{"formula": "Zr2Ti2MoC4", "sg": "Cm", "xc": "r²SCAN", "shortest distance from C to its first shell of neighbours [Å]": 2.035, "longest distance from C to its first shell of neighbours [Å]": 2.340}
{"formula": "C6H10F6N2Si", "sg": "P2/c", "xc": "HSE06+D3", "shortest distance from C to its first shell of neighbours [Å]": 1.081, "longest distance from C to its first shell of neighbours [Å]": 1.451}
{"formula": "LaYFe2CSi2", "sg": "Cm", "xc": "r²SCAN", "shortest distance from C to its first shell of neighbours [Å]": 1.780, "longest distance from C to its first shell of neighbours [Å]": 1.783}
{"formula": "C20H18", "sg": "C2", "xc": "r2SCAN+D3(BJ)", "shortest distance from C to its first shell of neighbours [Å]": 1.082, "longest distance from C to its first shell of neighbours [Å]": 1.508}
{"formula": "Mo2Cr2C3", "sg": "C2/m", "xc": "r²SCAN", "shortest distance from C to its first shell of neighbours [Å]": 1.951, "longest distance from C to its first shell of neighbours [Å]": 2.184}